Relaxed structures from a DFT study of these cases:
- a Ga dangling bond (backed by three N) with added F near the interface of Si3N4 on GaN(1-100)
- a Ga dangling bond (backed by three N) near the interface of Si3N4 on GaN(1-100)

They can include metastable forms and reference structures, such as a clean host or a free molecule. Learned potentials proposed many of the starting structures, and made any amorphous part.

A periodic cell (FGa80H18N150Si50, charge +1), relaxed in r2SCAN:
299
Lattice="12.7344 0 0 0 10.3688 0 -0.7444 -0.0573 24.4299" pbc="T T T"
Ga 4.678 2.413 0.435
Ga 7.782 2.582 0.438
Ga 10.931 2.435 0.509
N 4.552 4.457 0.52
Ga 1.457 2.523 0.649
N 1.413 9.598 0.612
N 10.813 4.448 0.737
N 1.281 4.566 0.69
N 7.689 4.596 0.691
N 10.828 9.684 0.683
Ga 1.26 7.675 0.88
Ga 4.55 7.742 0.908
Ga 7.707 7.706 0.947
Ga 10.806 7.721 0.9
N 4.731 9.681 0.852
N 7.762 9.643 0.976
N 9.333 1.943 1.538
N 12.532 1.912 1.542
Ga 12.526 10.331 1.496
N 3.089 1.919 1.59
N 6.249 1.981 1.57
Ga 2.946 5.122 1.552
Ga 3.024 10.33 1.62
Ga 9.347 0.007 1.73
Ga 6.101 5.112 1.667
Ga 9.27 5.127 1.73
Ga 12.423 5.131 1.669
N 2.905 7.072 1.715
Ga 6.215 0.048 1.785
N 6.096 7.049 1.82
N 12.382 7.088 1.794
N 9.268 7.067 1.873
Ga 3.02 2.548 3.427
Ga 12.505 2.529 3.413
Ga 6.184 2.56 3.438
Ga 9.334 2.551 3.433
N 2.967 4.502 3.426
N 12.51 9.716 3.407
N 6.135 4.498 3.493
N 9.3 4.489 3.544
N 12.468 4.476 3.489
Ga 2.924 7.721 3.516
Ga 12.418 7.76 3.542
N 2.972 9.682 3.463
Ga 6.14 7.743 3.585
Ga 9.297 7.746 3.638
N 6.165 9.701 3.585
N 9.347 9.708 3.552
N 1.392 1.917 4.347
N 1.293 7.075 4.341
Ga 1.369 10.343 4.347
N 4.59 1.911 4.392
N 7.757 1.928 4.411
N 10.93 1.922 4.391
Ga 1.349 5.117 4.353
Ga 4.544 5.13 4.395
Ga 4.545 10.34 4.419
Ga 10.954 10.345 4.417
Ga 7.715 5.146 4.454
Ga 10.902 5.136 4.45
N 4.518 7.09 4.454
N 7.699 7.098 4.533
N 10.888 7.094 4.528
Ga 7.759 10.35 4.468
Ga 1.239 7.766 6.099
Ga 1.367 2.518 6.209
Ga 4.598 2.518 6.24
N 1.351 4.466 6.207
N 4.607 4.459 6.227
Ga 4.662 7.801 6.24
N 1.376 9.693 6.217
Ga 7.758 2.571 6.263
Ga 10.934 2.557 6.25
N 7.731 4.518 6.291
N 10.916 4.508 6.293
Ga 7.739 7.75 6.343
Ga 10.899 7.739 6.339
N 4.554 9.722 6.276
N 7.756 9.702 6.289
N 10.954 9.696 6.263
N 2.976 6.929 6.623
Ga 2.985 4.968 7.085
Ga 6.168 -0.001 7.177
N -0.201 1.915 7.191
N 2.974 1.923 7.182
N 6.172 1.942 7.219
N 9.349 1.93 7.196
Ga -0.208 5.138 7.183
Ga 9.319 5.144 7.226
Ga 6.147 5.154 7.217
N -0.204 7.103 7.208
Ga -0.2 10.335 7.191
Ga 2.948 10.327 7.188
Ga 9.358 10.347 7.174
N 6.13 7.118 7.263
N 9.312 7.098 7.255
F 2.391 7.124 8.046
Ga -0.193 2.568 9.045
Ga 2.984 2.605 9.032
N -0.195 4.524 9.029
N 2.984 4.578 9.001
N -0.171 9.703 9.031
N 6.15 9.748 8.989
N 9.348 9.695 8.987
Ga 6.176 2.622 9.069
Ga 9.35 2.569 9.05
N 9.299 4.517 9.067
N 6.146 4.566 9.062
Ga -0.224 7.75 9.058
Ga 9.293 7.742 9.085
Ga 6.143 7.8 9.096
N 2.965 9.791 9.073
Ga 2.951 7.987 9.618
Ga 7.766 0.005 9.882
Ga 4.605 0.106 9.907
N 10.902 7.07 9.942
Ga 10.936 10.31 9.913
Ga 1.359 0.027 10.033
N 10.956 1.897 9.967
N 1.417 1.962 9.999
N 4.561 2.045 10.018
N 7.765 1.966 10.001
Ga 10.917 5.117 9.952
Ga 1.387 5.17 9.976
Ga 4.573 5.191 10.015
Ga 7.717 5.177 10.05
N 1.297 7.14 10.121
N 7.7 7.129 10.05
N 4.571 7.156 10.065
N 7.756 9.708 11.646
N 10.953 9.607 11.691
N 4.619 9.806 11.665
Ga 10.978 2.482 11.828
N 10.909 4.422 11.753
N 1.412 4.501 11.793
Ga 10.827 7.664 11.773
Ga 1.462 2.561 11.853
Ga 7.808 2.619 11.868
Ga 4.571 2.71 11.894
N 7.665 4.571 11.909
N 4.607 4.653 11.886
Ga 1.228 7.774 11.91
Ga 4.539 7.845 11.897
Ga 7.671 7.785 11.919
N 1.432 9.73 11.887
Ga 6.237 0.078 12.573
Ga 9.363 10.169 12.623
N 6.18 2 12.66
Ga -0.238 4.984 12.727
N -0.351 6.978 12.705
N 2.861 7.133 12.744
Ga 3.143 -0.001 12.798
N 9.39 1.756 12.789
N -0.095 1.875 12.753
Ga 9.34 4.98 12.797
Ga 2.943 5.197 12.785
N 9.282 6.96 12.787
Ga -0.243 10.282 12.772
N 3.039 1.957 12.982
N 6.045 7.392 12.99
Ga 6.138 5.314 13.062
H 6.174 2.18 13.667
N 3.854 9.192 14.167
N 8.957 9.22 14.197
H 11.96 9.893 14.151
Si 2.679 8.01 14.273
N 9.303 3.9 14.372
N -0.299 4.058 14.356
N 3.166 4.366 14.427
Si -0.327 7.45 14.366
Si 5.47 8.594 14.411
N 6.374 10.014 14.401
Si 9.589 2.21 14.515
Si -0.098 2.398 14.467
Si 9.276 7.568 14.472
N 1.058 8.462 14.64
Si 2.913 2.68 14.659
N 6.022 5.012 14.999
N 10.864 7.567 15.039
N 11.175 1.792 15.127
Si 7.892 10.068 15.197
N 1.406 2.149 15.395
N 0.279 6.299 15.447
Si 4.48 4.433 15.533
N 8.425 6.334 15.501
H 11.177 0.885 15.579
N 8.594 1.25 15.631
N 2.884 7.155 15.712
N 4.279 2.661 15.802
N 5.581 7.593 15.784
Si 9.181 4.694 15.862
Si -0.357 4.828 15.862
H 10.904 7.321 16.023
Si 6.769 6.318 16.05
Si 1.282 7.439 16.121
H 7.326 3.523 16.449
N 10.78 4.85 16.517
N 7.718 9.053 16.545
Si 4.201 7.119 16.716
H 6.743 8.815 16.699
N 2.23 0.105 16.895
N 8.249 3.573 16.882
N 4.269 5.375 16.994
Si 1.62 1.751 17.142
H 1.595 4.858 17.118
N 0.653 4.497 17.235
Si 8.652 1.898 17.303
Si 4.429 2.237 17.466
N 0.804 8.018 17.59
H 9.921 9.782 17.591
N 6.618 6.254 17.903
Si 1.041 9.722 17.858
N 12.046 9.946 17.937
N 4.789 0.595 18.021
Si 8.548 9.476 17.956
N 2.853 2.515 18.135
Si 10.866 5.343 18.127
N 3.845 8.099 18.097
Si 3.431 9.844 18.107
N 5.628 3.285 18.229
N 7.744 0.673 18.303
N 0.235 1.999 18.268
N 10.104 2.123 18.275
Si 5.378 5.085 18.256
N 10.904 7.039 18.292
Si 12.082 8.212 18.472
Si 11.5 1.046 18.704
Si 0.372 3.699 18.726
H 2.328 6.193 18.863
Si 6.215 0.272 19.023
N 9.334 5.134 18.972
N 8.466 8.082 18.962
N 11.581 4.226 19.245
N 2.089 9.855 19.243
Si 6.866 7.509 19.274
Si 9.966 3.524 19.412
Si 9.539 6.843 19.382
Si 3.417 6.992 19.42
N 6.049 9.003 19.404
N 4.757 5.842 19.708
Si 5.803 2.764 19.897
Si 2.764 2.877 19.858
N 1.574 4.161 19.912
H 7.514 4.35 19.886
N -0.15 8.357 20.081
H 5.322 8.926 20.112
N 11.036 0.444 20.355
N 6.021 1.169 20.504
N 4.319 3.253 20.496
Si 1.48 8.927 20.517
N 6.963 3.835 20.577
N 2.819 7.832 20.814
N 9.453 2.828 20.928
N 2.116 1.806 21.002
H 12.069 3.353 20.958
N 9.986 6.89 20.997
N 6.885 7.209 20.995
Si 4.775 4.785 21.108
H 10.703 6.188 21.204
Si 11.865 9.496 21.166
H 7.022 6.25 21.278
H 2.771 1.132 21.373
Si 10.617 1.7 21.546
N -0.637 2.521 21.536
Si 1.744 4.969 21.459
N 0.686 9.78 21.803
Si 8.023 3.225 21.868
N 3.344 5.192 21.872
Si 0.953 2.311 22.145
Si 5.884 1.002 22.288
N 1.153 6.382 22.349
Si 9.773 7.824 22.373
Si 6.927 8.257 22.429
H 11.55 3.888 22.469
Si 2.611 7.445 22.499
N 10.973 9.051 22.535
N 8.502 9.029 22.629
N 1.203 3.909 22.657
N 5.575 4.831 22.681
N 5.73 9.577 22.66
N 8.437 4.596 22.844
N 7.117 2.093 22.899
N 11.439 4.836 22.851
N 2.676 9.172 23.112
N 10.133 1.316 23.188
N 4.424 1.248 23.295
Si 0.317 5.188 23.414
Si 4.068 5.279 23.42
Si 9.819 10.017 23.374
Si 1.203 10.072 23.378
Si 6.985 5.324 23.513
Si 4.176 9.914 23.522
N 1.012 1.38 23.559
Si 9.937 5.149 23.563
N 6.883 7.022 23.637
N 9.865 6.81 23.713
N 3.747 6.914 23.663
H -0.002 6.8 24.062
H 6.961 9.848 24.421

A periodic cell (FGa80H18N150Si50, charge +1), relaxed in r2SCAN:
299
Lattice="12.7344 0 0 0 10.3688 0 -0.7444 -0.0573 24.4299" pbc="T T T"
Ga 4.667 2.423 0.437
Ga 7.767 2.592 0.44
Ga 10.917 2.441 0.501
N 4.54 4.467 0.528
Ga 1.447 2.532 0.646
N 1.406 9.609 0.614
N 10.802 4.457 0.74
N 1.272 4.577 0.691
N 7.674 4.605 0.698
N 10.821 9.691 0.684
Ga 1.255 7.689 0.897
Ga 10.811 7.729 0.921
Ga 4.536 7.753 0.925
N 4.718 9.692 0.856
Ga 7.693 7.715 0.96
N 7.748 9.653 0.977
N 12.518 1.92 1.531
N 9.319 1.951 1.532
Ga 12.517 10.336 1.496
N 3.078 1.933 1.591
N 6.234 1.993 1.575
Ga 2.935 5.139 1.554
Ga 3.013 10.342 1.624
Ga 9.335 0.014 1.725
Ga 6.086 5.127 1.674
Ga 9.256 5.138 1.73
Ga 12.41 5.148 1.662
N 2.892 7.088 1.747
Ga 6.202 0.058 1.789
N 6.082 7.062 1.838
N 12.392 7.103 1.837
N 9.261 7.076 1.875
Ga 12.479 2.541 3.391
Ga 3.005 2.566 3.423
Ga 6.162 2.571 3.442
Ga 9.31 2.558 3.422
N 2.948 4.521 3.43
N 12.498 9.723 3.407
N 6.111 4.51 3.504
N 9.276 4.497 3.541
N 12.444 4.491 3.479
N 2.958 9.705 3.468
N 9.328 9.716 3.546
Ga 2.917 7.743 3.554
Ga 6.111 7.757 3.611
Ga 9.285 7.756 3.638
Ga 12.445 7.769 3.599
N 6.145 9.718 3.587
N 1.364 1.933 4.319
Ga 1.315 5.152 4.32
Ga 1.348 10.351 4.346
Ga 4.533 -0.007 4.428
N 4.568 1.945 4.412
N 7.738 1.935 4.405
N 10.908 1.929 4.372
Ga 10.877 5.148 4.44
Ga 4.529 5.16 4.391
Ga 10.935 10.35 4.406
Ga 7.696 5.16 4.455
N 1.326 7.105 4.465
N 4.5 7.11 4.492
N 7.688 7.109 4.53
N 10.878 7.101 4.525
Ga 7.741 10.356 4.467
Ga 1.313 2.558 6.148
Ga 10.891 2.56 6.225
N 1.314 4.514 6.176
N 1.338 9.716 6.207
N 10.924 9.701 6.25
Ga 4.562 2.573 6.26
Ga 7.73 2.571 6.253
N 4.526 4.529 6.278
N 7.693 4.517 6.285
N 10.88 4.507 6.277
Ga 10.873 7.744 6.331
Ga 1.309 7.774 6.273
Ga 4.544 7.782 6.301
Ga 7.701 7.754 6.342
N 4.531 9.726 6.263
N 7.728 9.707 6.286
Ga 2.898 5.28 6.89
N 2.91 1.916 7.098
Ga 6.135 -0.015 7.179
N 6.138 1.944 7.215
N 9.322 1.926 7.187
N 12.5 1.932 7.158
Ga 9.286 5.143 7.216
Ga 12.475 5.146 7.168
Ga 6.128 5.173 7.239
N 9.284 7.094 7.246
N 12.485 7.093 7.208
N 2.922 7.157 7.19
Ga 2.921 10.306 7.151
Ga 9.331 10.34 7.169
Ga 12.503 10.343 7.169
N 6.101 7.121 7.25
F 2.499 4.783 8.732
Ga 2.679 2.459 8.868
Ga 9.352 2.548 9.047
Ga 12.448 2.526 9.023
N -0.264 4.485 9.012
Ga 12.447 7.744 9.023
N -0.214 9.678 8.998
N 2.957 9.718 9.012
N 6.133 9.712 8.992
N 9.335 9.675 8.976
Ga 6.293 2.592 9.063
N 6.239 4.527 9.055
N 9.296 4.495 9.051
Ga 2.958 7.717 9.056
Ga 6.102 7.733 9.097
Ga 9.267 7.73 9.076
Ga 4.569 0.059 9.893
N 10.875 7.049 9.941
Ga 7.758 10.335 9.888
Ga 10.914 10.286 9.912
N 1.278 1.851 9.964
N 7.827 1.921 10.024
N 10.922 1.867 9.974
N 3.833 3.199 10.032
Ga 10.867 5.101 9.956
N 4.501 6.982 9.992
N 1.316 7.131 9.952
Ga 1.351 10.273 9.991
Ga 1.128 5.239 10.068
Ga 7.758 5.168 10.07
N 7.686 7.114 10.052
N 4.842 2.042 10.207
Ga 4.74 4.973 10.182
N 4.638 9.761 11.643
N 10.967 9.588 11.688
N 7.779 9.687 11.655
Ga 1.533 2.533 11.794
Ga 11.009 2.455 11.834
N 10.939 4.401 11.751
N 1.451 4.486 11.772
Ga 10.84 7.649 11.77
Ga 1.304 7.76 11.782
Ga 4.51 7.783 11.791
Ga 7.841 2.594 11.89
N 7.711 4.548 11.919
Ga 7.67 7.77 11.918
N 1.447 9.703 11.855
Ga 4.653 2.717 12.083
N 4.745 4.665 12.083
Ga 6.251 0.052 12.571
N -0.29 6.962 12.633
Ga 9.384 10.151 12.635
N -0.043 1.868 12.736
Ga -0.215 4.964 12.737
N 2.864 7.112 12.711
N 9.431 1.735 12.8
N 6.273 1.966 12.782
Ga 9.374 4.96 12.804
Ga 2.996 5.187 12.801
N 9.292 6.944 12.778
Ga -0.211 10.267 12.755
Ga 3.169 10.336 12.775
N 3.064 1.931 12.999
N 6.029 7.388 12.962
Ga 6.214 5.337 13.152
H 6.347 2.09 13.793
H 11.979 9.904 14.135
Si 2.686 7.998 14.242
N 3.861 9.178 14.154
N 8.982 9.204 14.216
Si -0.282 7.424 14.305
N 9.323 3.883 14.38
N -0.29 4.041 14.354
Si 5.473 8.564 14.383
N 6.388 9.975 14.397
Si 9.613 2.192 14.522
Si -0.074 2.38 14.456
N 3.163 4.356 14.45
Si 9.296 7.549 14.461
N 1.069 8.458 14.611
Si 2.921 2.666 14.677
N 10.902 7.522 14.974
N 11.201 1.776 15.126
N 6.057 5.002 15.064
Si 7.898 10.047 15.2
N 1.414 2.143 15.404
N 0.311 6.282 15.41
N 8.442 6.332 15.507
H 11.208 0.867 15.573
N 8.605 1.236 15.633
Si 4.49 4.429 15.552
N 2.891 7.155 15.694
N 4.289 2.655 15.815
N 5.586 7.581 15.775
Si 9.194 4.686 15.865
Si -0.342 4.825 15.857
H 10.96 7.303 15.962
Si 6.787 6.328 16.081
Si 1.287 7.441 16.097
H 7.332 3.534 16.458
N 10.794 4.854 16.515
N 7.709 9.046 16.558
Si 4.202 7.12 16.706
H 6.726 8.836 16.708
N 2.236 0.107 16.894
N 8.258 3.568 16.886
N 4.26 5.379 17.007
H 1.605 4.862 17.121
Si 1.623 1.752 17.15
N 0.66 4.507 17.237
Si 8.655 1.893 17.303
Si 4.432 2.238 17.479
N 0.795 8.018 17.566
H 9.917 9.777 17.591
Si 1.042 9.719 17.847
N 6.621 6.263 17.922
N 12.049 9.951 17.933
N 4.79 0.596 18.031
Si 8.545 9.474 17.963
N 2.855 2.517 18.143
Si 10.869 5.349 18.125
N 3.845 8.1 18.091
Si 3.433 9.843 18.106
N 5.627 3.292 18.241
N 7.744 0.673 18.309
N 0.238 2.005 18.27
N 10.107 2.124 18.276
Si 5.374 5.094 18.265
N 10.901 7.044 18.293
Si 12.08 8.216 18.463
Si 11.503 1.05 18.703
Si 0.374 3.705 18.726
H 2.317 6.205 18.866
Si 6.215 0.277 19.032
N 9.336 5.138 18.969
N 8.466 8.088 18.978
N 11.581 4.231 19.244
N 2.085 9.85 19.237
Si 6.866 7.516 19.288
Si 9.965 3.528 19.409
Si 9.54 6.845 19.388
Si 3.411 6.999 19.418
N 6.046 9.008 19.416
N 4.748 5.848 19.714
Si 5.799 2.774 19.908
Si 2.762 2.883 19.864
N 1.572 4.168 19.915
H 7.51 4.357 19.891
N -0.153 8.361 20.074
H 5.318 8.932 20.122
N 11.034 0.449 20.353
N 6.02 1.177 20.51
N 4.315 3.261 20.508
Si 1.476 8.93 20.515
N 6.958 3.846 20.585
N 2.816 7.837 20.817
N 9.448 2.836 20.928
N 2.109 1.81 21.003
H 12.062 3.357 20.955
N 9.98 6.885 21.006
N 6.877 7.213 21.007
Si 4.766 4.797 21.115
H 10.695 6.182 21.215
Si 11.861 9.5 21.161
H 7.027 6.255 21.288
H 2.761 1.132 21.374
Si 10.611 1.704 21.544
N -0.644 2.527 21.537
Si 1.736 4.978 21.461
N 0.682 9.782 21.801
Si 8.019 3.235 21.872
N 3.335 5.207 21.879
Si 0.946 2.317 22.144
Si 5.879 1.01 22.293
N 1.141 6.389 22.351
Si 9.772 7.827 22.38
Si 6.922 8.263 22.438
H 11.541 3.891 22.471
Si 2.603 7.451 22.502
N 10.968 9.058 22.532
N 8.498 9.031 22.634
N 1.196 3.915 22.659
N 5.564 4.842 22.689
N 5.725 9.584 22.667
N 7.109 2.104 22.904
N 8.429 4.607 22.852
N 11.43 4.839 22.856
N 2.67 9.18 23.112
N 10.125 1.32 23.185
N 4.418 1.256 23.3
Si 0.309 5.194 23.414
Si 4.057 5.29 23.428
Si 9.814 10.021 23.374
Si 1.196 10.078 23.377
Si 6.974 5.334 23.52
Si 4.169 9.922 23.526
N 1.005 1.386 23.558
Si 9.93 5.159 23.568
N 6.875 7.03 23.649
N 9.875 6.821 23.728
N 3.726 6.921 23.681
H -0.004 6.813 24.078
H 6.942 9.852 24.421

A periodic cell (FGa80H18N150Si50, charge +1), relaxed in r2SCAN:
299
Lattice="12.7344 0 0 0 10.3688 0 -0.7444 -0.0573 24.4299" pbc="T T T"
Ga 4.669 2.429 0.441
Ga 7.772 2.597 0.445
Ga 10.924 2.448 0.518
N 4.543 4.474 0.519
N 1.405 9.617 0.615
Ga 1.447 2.538 0.653
N 10.806 4.465 0.744
N 1.268 4.584 0.685
N 7.687 4.61 0.685
N 10.824 9.698 0.689
Ga 1.252 7.698 0.895
Ga 10.812 7.735 0.923
Ga 4.535 7.761 0.922
N 4.717 9.7 0.856
Ga 7.696 7.724 0.957
N 7.75 9.662 0.978
N 9.322 1.959 1.541
Ga 2.932 5.147 1.543
Ga 12.52 10.345 1.509
N 3.076 1.943 1.595
N 12.525 1.93 1.554
N 6.235 1.999 1.575
Ga 6.1 5.138 1.648
Ga 3.011 10.353 1.629
Ga 9.336 0.022 1.73
Ga 9.257 5.145 1.734
Ga 12.414 5.155 1.67
N 2.89 7.098 1.74
Ga 6.202 0.067 1.79
N 6.084 7.073 1.83
N 12.393 7.112 1.842
N 9.261 7.084 1.876
Ga 3 2.578 3.435
Ga 6.156 2.58 3.446
Ga 9.308 2.568 3.438
Ga 12.492 2.55 3.427
N 2.943 4.535 3.41
N 12.499 9.737 3.421
N 6.136 4.517 3.458
N 9.271 4.507 3.546
N 12.446 4.503 3.49
Ga 2.91 7.761 3.547
N 2.949 9.72 3.469
Ga 6.11 7.776 3.604
Ga 9.279 7.766 3.64
Ga 12.446 7.781 3.605
N 6.14 9.733 3.588
N 9.324 9.727 3.552
Ga 1.321 5.162 4.326
Ga 4.555 5.186 4.313
Ga 1.351 0.005 4.369
Ga 4.523 0.005 4.433
Ga 10.931 -0.006 4.413
N 7.731 1.949 4.417
N 10.907 1.941 4.389
N 1.377 1.957 4.373
N 4.559 1.95 4.417
Ga 10.87 5.159 4.439
Ga 7.734 0.002 4.472
Ga 7.685 5.167 4.461
N 1.326 7.119 4.471
N 4.497 7.137 4.476
N 7.681 7.118 4.53
N 10.873 7.112 4.525
N 4.585 4.548 6.12
Ga 1.361 2.57 6.242
Ga 10.891 2.568 6.247
N 1.326 4.533 6.2
N 1.347 9.743 6.229
Ga 4.527 2.597 6.269
Ga 7.705 2.584 6.271
N 7.67 4.532 6.303
N 10.861 4.519 6.277
Ga 1.314 7.796 6.279
Ga 4.529 7.804 6.294
Ga 7.68 7.763 6.342
Ga 10.859 7.76 6.327
N 4.506 9.75 6.273
N 7.712 9.719 6.29
N 10.915 9.715 6.258
Ga 2.969 5.277 6.793
Ga 12.461 5.165 7.132
Ga 2.917 0.027 7.194
Ga 6.114 0.011 7.176
Ga 12.499 -0.005 7.17
N 9.307 1.935 7.193
N 12.499 1.946 7.182
N 6.111 1.969 7.227
Ga 6.076 5.172 7.242
Ga 9.262 5.155 7.216
N 2.915 7.14 7.19
N 9.27 7.107 7.245
N 12.474 7.112 7.203
Ga 9.316 10.351 7.171
N 2.928 1.995 7.263
N 6.08 7.128 7.251
F 3.467 4.449 8.39
Ga -0.237 2.513 9.05
Ga 9.294 2.553 9.046
N 12.435 4.484 8.978
Ga 2.941 7.758 9.031
Ga 12.406 7.782 9.008
N -0.233 9.705 9.005
N 2.936 9.706 9.014
N 6.114 9.722 8.983
N 9.309 9.686 8.983
Ga 6.114 2.612 9.088
N 9.229 4.502 9.057
N 6.049 4.556 9.119
Ga 9.235 7.734 9.075
Ga 6.088 7.759 9.085
Ga 2.897 2.587 9.196
Ga 1.139 5.309 9.837
Ga 4.543 0.04 9.887
Ga 7.721 -0.017 9.879
Ga 10.828 5.1 9.929
N 10.852 7.048 9.929
N 1.282 7.176 9.92
Ga 10.893 10.299 9.91
N 1.322 1.837 10.026
N 7.721 1.947 10.005
N 10.902 1.882 9.967
N 4.48 7.098 10.005
N 7.655 7.105 10.045
Ga 1.353 10.277 9.994
N 4.523 2.005 10.06
Ga 7.654 5.153 10.06
Ga 4.52 5.167 10.238
N 2.572 4.345 10.415
N 7.765 9.678 11.643
N 10.943 4.388 11.725
N 10.952 9.576 11.684
N 4.625 9.77 11.651
Ga 10.979 2.436 11.826
N 1.687 4.33 11.766
Ga 10.831 7.64 11.755
Ga 1.314 7.74 11.767
Ga 4.502 7.821 11.81
Ga 1.481 2.397 11.879
Ga 7.81 2.59 11.871
Ga 4.596 2.67 11.941
N 7.702 4.54 11.919
Ga 7.654 7.757 11.904
N 1.436 9.681 11.869
N 4.735 4.61 12.072
Ga 6.241 0.035 12.562
N -0.28 6.937 12.616
Ga 9.365 10.137 12.629
N 6.206 1.95 12.681
Ga -0.231 4.966 12.683
N 2.863 7.085 12.714
N 9.401 1.726 12.795
N -0.101 1.82 12.768
Ga 9.366 4.957 12.788
N 9.287 6.936 12.766
Ga -0.236 10.217 12.771
Ga 3.165 10.317 12.794
Ga 3.056 5.175 12.888
N 3.064 1.899 13.02
N 6.023 7.365 12.961
Ga 6.214 5.291 13.141
H 6.206 2.119 13.69
H 11.933 9.865 14.149
Si 2.687 7.977 14.244
N 3.866 9.15 14.155
N 8.976 9.193 14.215
N -0.232 4.043 14.305
Si -0.274 7.41 14.294
N 9.333 3.884 14.363
Si 9.295 7.538 14.449
Si 5.48 8.546 14.383
N 6.384 9.969 14.389
Si 9.598 2.19 14.516
Si -0.079 2.369 14.465
N 3.168 4.339 14.514
N 1.073 8.45 14.605
Si 2.934 2.644 14.692
N 10.905 7.499 14.949
N 11.188 1.804 15.143
N 6.066 4.981 15.065
Si 7.893 10.041 15.197
N 1.412 2.129 15.409
N 0.321 6.277 15.402
N 8.45 6.324 15.503
H 11.198 0.912 15.625
N 8.601 1.23 15.629
Si 4.512 4.401 15.581
N 2.892 7.141 15.699
N 4.309 2.624 15.825
Si -0.318 4.815 15.836
N 5.591 7.563 15.775
Si 9.208 4.682 15.853
H 10.964 7.295 15.942
Si 6.796 6.314 16.082
Si 1.289 7.436 16.099
H 7.35 3.526 16.437
N 10.816 4.842 16.493
N 7.703 9.042 16.556
Si 4.207 7.107 16.71
H 6.72 8.838 16.716
N 2.246 0.098 16.894
N 8.274 3.562 16.87
N 4.276 5.368 17.018
H 1.626 4.836 17.099
Si 1.631 1.741 17.157
N 0.677 4.49 17.219
Si 8.663 1.887 17.302
Si 4.444 2.223 17.491
N 0.8 8.013 17.566
H 9.921 9.77 17.572
Si 1.05 9.713 17.848
N 6.636 6.254 17.924
N 12.055 9.948 17.931
N 4.798 0.585 18.041
Si 8.55 9.468 17.957
N 2.864 2.508 18.147
Si 10.88 5.342 18.107
N 3.853 8.092 18.091
Si 3.442 9.834 18.11
N 5.641 3.283 18.243
N 7.754 0.668 18.309
N 0.246 1.998 18.273
N 10.116 2.12 18.272
Si 5.39 5.088 18.275
N 10.912 7.038 18.281
Si 12.086 8.213 18.464
Si 11.51 1.045 18.707
Si 0.386 3.701 18.719
H 2.329 6.199 18.871
Si 6.227 0.271 19.039
N 9.348 5.133 18.955
N 8.479 8.082 18.971
N 11.594 4.23 19.228
N 2.091 9.846 19.237
Si 6.881 7.511 19.29
Si 9.978 3.525 19.405
Si 9.554 6.839 19.382
Si 3.421 6.995 19.424
N 6.059 9.001 19.417
N 4.762 5.848 19.719
Si 5.812 2.769 19.912
Si 2.77 2.881 19.868
N 1.581 4.167 19.91
H 7.521 4.354 19.89
N -0.148 8.36 20.074
H 5.332 8.925 20.125
N 11.039 0.446 20.354
N 6.033 1.174 20.514
N 4.326 3.258 20.506
Si 1.481 8.93 20.518
N 6.969 3.844 20.584
N 2.823 7.838 20.818
N 9.458 2.837 20.925
N 2.122 1.812 21.012
H 12.07 3.364 20.956
N 9.99 6.887 21.002
N 6.893 7.213 21.008
Si 4.774 4.793 21.117
H 10.703 6.184 21.217
Si 11.865 9.498 21.163
H 7.04 6.256 21.292
H 2.787 1.157 21.402
Si 10.62 1.706 21.545
N -0.635 2.527 21.526
Si 1.741 4.981 21.459
N 0.685 9.784 21.802
Si 8.03 3.236 21.873
N 3.34 5.2 21.876
Si 0.951 2.321 22.146
Si 5.887 1.011 22.298
N 1.147 6.394 22.35
Si 9.776 7.829 22.378
Si 6.929 8.267 22.439
H 11.54 3.897 22.467
Si 2.605 7.46 22.505
N 10.973 9.059 22.534
N 8.505 9.036 22.632
N 1.195 3.921 22.655
N 5.571 4.848 22.686
N 5.729 9.587 22.668
N 8.438 4.613 22.844
N 11.431 4.844 22.85
N 7.118 2.106 22.905
N 2.671 9.187 23.113
N 10.135 1.325 23.188
N 4.423 1.261 23.299
Si 0.309 5.2 23.412
Si 4.061 5.295 23.424
Si 9.821 10.025 23.378
Si 1.196 10.084 23.38
Si 6.985 5.338 23.514
Si 4.171 9.928 23.528
N 1.004 1.393 23.56
Si 9.935 5.163 23.57
N 6.882 7.035 23.647
N 9.878 6.825 23.728
N 3.732 6.927 23.675
H -0.008 6.82 24.075
H 6.946 9.863 24.422
